DFT results

According to r2SCAN+rVV10 with HSE06 band edges, Cmcm SnSe(010) on P42/mnm TiO2(100) has a barrier height for holes going from SnSe to TiO₂ of 2.95 eV and a barrier height for electrons going from TiO₂ to SnSe of 0.0609 eV.
At the r2SCAN+rVV10 with HSE06 band edges level, the MoSe₂(0001)/TmOI(001) heterojunction (remark: 4f levels left out) shows a barrier height for holes going from MoSe₂ to TmOI of 1.33 eV and a barrier height for electrons going from TmOI to MoSe₂ of -1.28 eV.
According to r2SCAN+rVV10 with HSE06 band edges, the KBrO₃(11-20)/Ba₂OTe(001) heterojunction has a barrier height for holes going from KBrO₃ to Ba₂OTe of -3.08 eV and a barrier height for electrons going from Ba₂OTe to KBrO₃ of -0.713 eV.
According to r2SCAN+rVV10 with HSE06 band edges, the CsHgF₃(110)/CuInS₂(110) heterojunction has a barrier height for holes going from CsHgF₃ to CuInS₂ of -1.58 eV and a barrier height for electrons going from CuInS₂ to CsHgF₃ of -0.435 eV.
At the r2SCAN+rVV10 with HSE06 band edges level, Fm-3m LiH(100) on P21/c NdS2(100) (remark: 4f levels left out) shows a barrier height for holes going from LiH to NdS₂ of 0.443 eV and a barrier height for electrons going from NdS₂ to LiH of 3.39 eV.
According to r2SCAN+rVV10 with HSE06 band edges, Pmc21 InGaN2(010) [wurtzite (10-10)] on Fd-3m Si(100), fit 2 has a barrier height for holes going from InGaN₂ to Si of -1.10 eV and a barrier height for electrons going from Si to InGaN₂ of -0.626 eV.
At the r2SCAN+rVV10 with HSE06 band edges level, the CaMg₂Bi₂(0001)/tetragonal BaTiO₃(100) heterojunction shows a barrier height for holes going from CaMg₂Bi₂ to BaTiO₃ of 3.86 eV and a barrier height for electrons going from BaTiO₃ to CaMg₂Bi₂ of 1.14 eV.
At the r2SCAN+rVV10 with HSE06 band edges level, the hexagonal MoS₂(0001)/BaGeO₃(001) heterojunction shows a barrier height for holes going from MoS₂ to BaGeO₃ of 1.36 eV and a barrier height for electrons going from BaGeO₃ to MoS₂ of -2.70 eV.
According to r2SCAN+rVV10 with HSE06 band edges, Fm-3m AgBr(100) on Fm-3m NaCl(100) has a barrier height for holes going from AgBr to NaCl of 2.49 eV and a barrier height for electrons going from NaCl to AgBr of -2.25 eV.
According to r2SCAN+rVV10 with HSE06 band edges, the MgTiO₃(10-14)/Al₂Ge₂O₇(100) heterojunction has a barrier height for holes going from MgTiO₃ to Al₂Ge₂O₇ of -0.659 eV and a barrier height for electrons going from Al₂Ge₂O₇ to MgTiO₃ of -1.05 eV.
According to r2SCAN+rVV10 with HSE06 band edges, the ZnGa₂Se₄(100)/GaAs(100) heterojunction has a barrier height for holes going from ZnGa₂Se₄ to GaAs of -1.15 eV and a barrier height for electrons going from GaAs to ZnGa₂Se₄ of -0.0278 eV.
According to r2SCAN+rVV10 with HSE06 band edges, the KHoS₂(0001)/AgAlSe₂(110) heterojunction, fit 2 (remark: 4f levels left out) has a barrier height for holes going from KHoS₂ to AgAlSe₂ of 2.09 eV and a barrier height for electrons going from AgAlSe₂ to KHoS₂ of 2.96 eV.
According to r2SCAN+rVV10 with HSE06 band edges, the YCuS₂(101)/LaOF(101) heterojunction has a barrier height for holes going from YCuS₂ to LaOF of 2.10 eV and a barrier height for electrons going from LaOF to YCuS₂ of -1.64 eV.
At the r2SCAN+rVV10 with HSE06 band edges level, I4/mmm Ca4Bi2O(001) on Fm-3m SrTe(100) shows a barrier height for holes going from Ca₄Bi₂O to SrTe of 1.38 eV and a barrier height for electrons going from SrTe to Ca₄Bi₂O of 0.109 eV.
At the r2SCAN+rVV10 with HSE06 band edges level, F-43m AlAs(110) on P42/ncm AuBr(001) shows a barrier height for holes going from AlAs to AuBr of -0.0224 eV and a barrier height for electrons going from AuBr to AlAs of -0.546 eV.
According to r2SCAN+rVV10 with HSE06 band edges, the Ge₂Sb₂Te₅(0001)/GaSb(111)A heterojunction has a barrier height for holes going from Ge₂Sb₂Te₅ to GaSb of -0.380 eV and a barrier height for electrons going from GaSb to Ge₂Sb₂Te₅ of -0.661 eV.
According to r2SCAN+rVV10 with HSE06 band edges, the SrS(100)/MgF₂(100) heterojunction has a barrier height for holes going from SrS to MgF₂ of 5.73 eV and a barrier height for electrons going from MgF₂ to SrS of -0.485 eV.
According to r2SCAN+rVV10 with HSE06 band edges, the Ba₂ZnAs₂(010)/SnO₂(100) heterojunction, fit 2 has a barrier height for holes going from Ba₂ZnAs₂ to SnO₂ of 3.24 eV and a barrier height for electrons going from SnO₂ to Ba₂ZnAs₂ of 1.51 eV.
According to r2SCAN+rVV10 with HSE06 band edges, the V₂MoO₈(010)/hexagonal MoS₂(0001) heterojunction has a barrier height for holes going from V₂MoO₈ to MoS₂ of -1.93 eV and a barrier height for electrons going from MoS₂ to V₂MoO₈ of -1.43 eV.
At the r2SCAN+rVV10 with HSE06 band edges level, Fm-3m SrF2(111) on R-3m RbErS2(0001) (remark: 4f levels left out) shows a barrier height for holes going from SrF₂ to RbErS₂ of -7.24 eV and a barrier height for electrons going from RbErS₂ to SrF₂ of -1.33 eV.
At the r2SCAN+rVV10 with HSE06 band edges level, the cubic PbTiO₃(100)/BaSnO₃(100) heterojunction shows a barrier height for holes going from PbTiO₃ to BaSnO₃ of 0.970 eV and a barrier height for electrons going from BaSnO₃ to PbTiO₃ of 1.09 eV.
According to r2SCAN+rVV10 with HSE06 band edges, the La₂Zr₂O₇(110)/CuAlS₂(110) heterojunction has a barrier height for holes going from La₂Zr₂O₇ to CuAlS₂ of -1.54 eV and a barrier height for electrons going from CuAlS₂ to La₂Zr₂O₇ of 0.867 eV.
According to r2SCAN+rVV10 with HSE06 band edges, R-3 MgPdF6(01-12) on C2/m Ca3V2O8(100) has a barrier height for holes going from MgPdF₆ to Ca₃V₂O₈ of -2.62 eV and a barrier height for electrons going from Ca₃V₂O₈ to MgPdF₆ of -3.38 eV.
According to r2SCAN+rVV10 with HSE06 band edges, the Dy₂O₃(110)/Ar(110) heterojunction (remark: 4f levels left out) has a barrier height for holes going from Dy₂O₃ to Ar of 5.45 eV and a barrier height for electrons going from Ar to Dy₂O₃ of 0.535 eV.
According to r2SCAN+rVV10 with HSE06 band edges, the rhombohedral MoS₂(0001)/Ta₂O₅(100) heterojunction has a barrier height for holes going from MoS₂ to Ta₂O₅ of 2.87 eV and a barrier height for electrons going from Ta₂O₅ to MoS₂ of -0.404 eV.
At the r2SCAN+rVV10 with HSE06 band edges level, I4/mmm La2O2Te(102) on R-3m NaLuS2(10-14) shows a barrier height for holes going from La₂O₂Te to NaLuS₂ of 1.15 eV and a barrier height for electrons going from NaLuS₂ to La₂O₂Te of 0.524 eV.
According to r2SCAN+rVV10 with HSE06 band edges, the SrMoO₄(101)/AgScO₂(0001) heterojunction has a barrier height for holes going from SrMoO₄ to AgScO₂ of -2.03 eV and a barrier height for electrons going from AgScO₂ to SrMoO₄ of -0.374 eV.
According to r2SCAN+rVV10 with HSE06 band edges, P2/c ZnWO4(010) on Fmmm Cs2P3(001) has a barrier height for holes going from ZnWO₄ to Cs₂P₃ of -3.92 eV and a barrier height for electrons going from Cs₂P₃ to ZnWO₄ of -0.962 eV.
At the r2SCAN+rVV10 with HSE06 band edges level, the Sr₂SnS₄(100)/cubic CdSe(110) heterojunction shows a barrier height for holes going from Sr₂SnS₄ to CdSe of -0.832 eV and a barrier height for electrons going from CdSe to Sr₂SnS₄ of 1.36 eV.
According to r2SCAN+rVV10 with HSE06 band edges, the As₂Te₃(001)/hexagonal MoTe₂(0001) heterojunction, fit 2 has a barrier height for holes going from As₂Te₃ to MoTe₂ of 0.376 eV and a barrier height for electrons going from MoTe₂ to As₂Te₃ of -0.168 eV.
At the r2SCAN+rVV10 with HSE06 band edges level, the SnS₂(0001)/InGaSb₂(112) [zincblende (110)] heterojunction shows a barrier height for holes going from SnS₂ to InGaSb₂ of -2.30 eV and a barrier height for electrons going from InGaSb₂ to SnS₂ of -0.128 eV.
At the r2SCAN+rVV10 with HSE06 band edges level, the MgTi₂O₅(001)/KCl(110) heterojunction shows a barrier height for holes going from MgTi₂O₅ to KCl of 0.205 eV and a barrier height for electrons going from KCl to MgTi₂O₅ of -1.94 eV.